Computed values

r2SCAN meta-GGA gives the (001) surface of tetragonal Fe4ScSi2 (P42/mnm) (5.6 Å film) (remark: doubtful: it includes the strain energy of another functional's geometry) a surface energy of 2.10 J/m2.